DFT results

Task: estimate the r2SCAN with HSE06 band edges result for B on C's site in Ho2Si4CN6 (space group P21/c) (remark: further charges may be stable).
Answer: unpaired electron count at charge 0 1 and unpaired electron count at charge -1 0.00

Task: estimate the r2SCAN with HSE06 band edges result for the point defect Ga(Si) in AgBa2Si3 (space group Fddd, No. 70) (site multiplicity 32, Wyckoff letter h, frac. coords 0.11 0.3 0.88).
Answer: unpaired electron count at charge 0 1 and unpaired electron count at charge -1 0.00

Task: estimate the r2SCAN with HSE06 band edges result for the point defect V(Si) in BaN2Si (space group Cmce, No. 64).
Answer: unpaired electron count at charge -4 0.00

Q: What does r2SCAN+rVV10 with HSE06 band edges give for the point defect O(Bi) in Bi2Mg2Sr (space group P-3m1, No. 164)?
A: The unpaired electron count at charge +1 is 0.00, the unpaired electron count at charge 0 is 1 and the unpaired electron count at charge -1 is 0.00.